DFT results

Crystal  Space group  Theory  Result
MgPaF6  #87  r2SCAN  magnitude of the Pa spin magnetic moment with spin-orbit coupling 0.74 μ_B; net spin moment with SOC 0.95 μB per formula unit
BiMnO2Cl  #11  r²SCAN+U+rVV10  magnitude of the Mn spin magnetic moment with spin-orbit coupling 4.16 μ_B
K2InNpCl6  #12  r²SCAN+U  magnitude of the Np spin magnetic moment with spin-orbit coupling 3.57 μ_B; net spin moment with SOC 3.88 μB per formula unit
Ba4CoRe2O12  R-3m  r²SCAN+U  magnitude of the Co spin magnetic moment with spin-orbit coupling 2.65 μ_B; net spin moment with SOC 3.00 μB per formula unit
Li4U3TiS8  R-3m  r2SCAN  magnitude of the U spin magnetic moment with spin-orbit coupling 2.21 μ_B; magnitude of the Ti spin magnetic moment with spin-orbit coupling 1.30 μ_B; net spin moment with SOC 9.67 μB per formula unit
C16H34Cu2N8O2PtS4  P-1  r²SCAN+rVV10  magnitude of the Cu spin magnetic moment with spin-orbit coupling 0.64 μ_B; net spin moment with SOC 2.00 μB per formula unit
LiTl3Np2Te6  #12  r²SCAN+rVV10  magnitude of the Np spin magnetic moment with spin-orbit coupling 3.15 μ_B
Cs2RbAmF6  #166  r2SCAN  magnitude of the Am spin magnetic moment with spin-orbit coupling 5.19 μ_B; net spin moment with SOC 5.83 μB per formula unit
LiTl3Mn2Br9  P-3m1  r²SCAN+U+rVV10  magnitude of the Mn spin magnetic moment with spin-orbit coupling 4.29 μ_B; net spin moment with SOC 9.02 μB per formula unit
Na3CmO4  Fmmm  r2SCAN  absolute local spin moment on curium including SOC 4.68 μ_B; magnitude of the O spin magnetic moment with spin-orbit coupling 0.14 μ_B; net spin moment with SOC 4.85 μB per formula unit
Mg3MnTa2N6  C2/m  r2SCAN  magnitude of the Mn spin magnetic moment with spin-orbit coupling 3.95 μ_B
NpHI2  #8  r²SCAN+rVV10  magnitude of the Np spin magnetic moment with spin-orbit coupling 3.26 μ_B
HfMnAl2  #63  r2SCAN  magnitude of the Hf spin magnetic moment with spin-orbit coupling 0.19 μ_B; magnitude of the Mn spin magnetic moment with spin-orbit coupling 3.11 μ_B; net spin moment with SOC 2.81 μB per formula unit
TlPuCl6  #148  r²SCAN+U  magnitude of the Pu spin magnetic moment with spin-orbit coupling 3.10 μ_B; net spin moment with SOC 2.87 μB per formula unit
Rb3La2UTe6  #12  r²SCAN+rVV10  magnitude of the U spin magnetic moment with spin-orbit coupling 2.65 μ_B; net spin moment with SOC 2.89 μB per formula unit
CaCuMnTe3  #11  r²SCAN+rVV10  magnitude of the Mn spin magnetic moment with spin-orbit coupling 4.20 μ_B; net spin moment with SOC 4.19 μB per formula unit
RaFeN3  Cmcm  r2SCAN  magnitude of the Fe spin magnetic moment with spin-orbit coupling 2.51 μ_B
RbLiNpBr5  #15  r²SCAN+rVV10  magnitude of the Np spin magnetic moment with spin-orbit coupling 3.63 μ_B
Tl4PaS4  #12  r²SCAN+rVV10  magnitude of the Pa spin magnetic moment with spin-orbit coupling 0.78 μ_B
KPuSiSe4  #2  r²SCAN+rVV10  magnitude of the Pu spin magnetic moment with spin-orbit coupling 4.67 μ_B; net spin moment with SOC 4.85 μB per formula unit
double perovskite Ca2FeWO6  -  r²SCAN+U  magnitude of the Fe spin magnetic moment with spin-orbit coupling 3.44 μ_B
K2SrNpBr8  #10  r²SCAN+rVV10  magnitude of the Np spin magnetic moment with spin-orbit coupling 2.82 μ_B; net spin moment with SOC 2.88 μB per formula unit
NiSn2F6  #147  r²SCAN+U+rVV10  magnitude of the Ni spin magnetic moment with spin-orbit coupling 1.75 μ_B
Cs2Sc2NpS6  #12  r²SCAN+rVV10  magnitude of the Np spin magnetic moment with spin-orbit coupling 2.76 μ_B
NiCuAu  #12  r2SCAN  magnitude of the Ni spin magnetic moment with spin-orbit coupling 0.49 μ_B
MnCo3Pt12  #123  r2SCAN  magnitude of the Mn spin magnetic moment with spin-orbit coupling 4.07 μ_B; magnitude of the Co spin magnetic moment with spin-orbit coupling 2.30 μ_B; magnitude of the Pt spin magnetic moment with spin-orbit coupling 0.25 μ_B; net spin moment with SOC 13.53 μB per formula unit
Ce3WO6Cl3  #176  r²SCAN+U  magnitude of the Ce spin magnetic moment with spin-orbit coupling 0.93 μ_B; net spin moment with SOC 2.97 μB per formula unit
Tl3MnSn2Te6  #12  r²SCAN+rVV10  magnitude of the Mn spin magnetic moment with spin-orbit coupling 4.28 μ_B; net spin moment with SOC 4.11 μB per formula unit
BaEuMgTe3  #63  r²SCAN+rVV10  magnitude of the Eu spin magnetic moment with spin-orbit coupling 6.86 μ_B; net spin moment with SOC 6.98 μB per formula unit
Rb2ThPaTe4  #10  r²SCAN+rVV10  magnitude of the Pa spin magnetic moment with spin-orbit coupling 1.37 μ_B
K3Ce2PuSe6  #12  r²SCAN+rVV10  magnitude of the Ce spin magnetic moment with spin-orbit coupling 1.01 μ_B; magnitude of the Pu spin magnetic moment with spin-orbit coupling 4.65 μ_B; net spin moment with SOC 6.84 μB per formula unit
Ba7AgBi2O2  #139  r²SCAN+rVV10  magnitude of the Ag spin magnetic moment with spin-orbit coupling 0.34 μ_B